Calculations on hexagonal CuK4CsAs2 (space group P6_3/mmc) with HSE06 yield a computed E_g (direct) of 1.13 eV and a computed E_g (with SOC) of 1.08 eV.